Cu-segregated Rh(111)/TiN(001) coincidence interface, substituting on the most compressed Rh site, one solute atom per 1.00 nm², matched at 16:11 surface cells, rotated by 4.3°, TiN strained by 2.4% and -0.8% | r²SCAN (remark: not checked against measurements; an idealized interface, with no sites tried inside the TiN) | energy change on moving the solute from a substitutional site in bulk Rh to the segregation site: -0.22 eV
Ag at the Rh Σ3 (112)[11̄0] symmetric tilt GB (fcc), area per solute atom of 0.71 nm² | r²SCAN (remark: this method missed its lab check) | min E_seg vs. substitutional solute in bulk Rh (E_seg < 0: segregation favored): -0.38 eV
Ti at the coincidence interface of Rh(111) with Ti(0001), one solute atom per 1.00 nm², matched at 16:13 surface cells, rotated by 13.9°, Ti strained by 1.6% and 1.6% | r²SCAN (remark: not checked against measurements; an idealized interface, with no sites tried inside the Ti) | min E_seg vs. substitutional solute in bulk Rh (E_seg < 0: segregation favored): 0.20 eV
Ni at the coherent Rh(111)/Ru(0001) interface, interface of 1:1 surface cells, lattices rotated 0° relative to each other, Ru strain components -0.6% and -0.6%, one Rh atom per 0.75 nm² replaced by the solute at 3.3 Å from the interface | r²SCAN (remark: not checked against measurements; an idealized interface, with no sites tried inside the Ru) | energy change on moving the solute from a substitutional site in bulk Rh to the segregation site: -0.01 eV
silver at the coincidence interface of rhodium (111) with silicon-terminated 3C-SiC(111), substituting for Rh 1.0 Å from the interface plane, one solute atom per 0.75 nm², matched at 4:3 surface cells, rotated by 30°, SiC strained by 0.7% and 0.7% | r²SCAN (remark: not checked against measurements; an idealized interface, with no sites tried inside the SiC) | energy change on moving the solute from a substitutional site in bulk Rh to the segregation site: -0.37 eV
Mn at the Rh/TaN coincidence phase boundary, (111) plane of Rh against the N-terminated (0001) plane of WC-type TaN, 1 solute per 1.00 nm², 16:13 surface unit cell match, twist angle 13.9°, TaN strain 1.5% and 1.5% | RPBE (remark: not checked against measurements; an idealized interface, with no sites tried inside the TaN) | min E_seg vs. substitutional solute in bulk Rh (E_seg < 0: segregation favored): -0.53 eV
Ru at the coincidence interface of Rh(111) with bcc Ta(110), one solute atom per 0.75 nm², matched at 6:5 surface cells, rotated by 19.5°, Ta strained by -0.4% and -2.4% | r²SCAN (remark: not checked against measurements; an idealized interface, with no sites tried inside the Ta) | min E_seg vs. substitutional solute in bulk Rh (E_seg < 0: segregation favored): 0.06 eV
Mg impurity at the coincidence-matched Rh(111)/bilayer-graphene heterointerface, a single solute atom per 0.81 nm², 13:16 in-plane cell ratio, misoriented by 13.9°, graphene strained -1.6%/-1.6% | rev-vdW-DF2 (remark: not checked against measurements; an idealized interface, with no sites tried inside the graphene) | min E_seg vs. substitutional solute in bulk Rh (E_seg < 0: segregation favored): -0.65 eV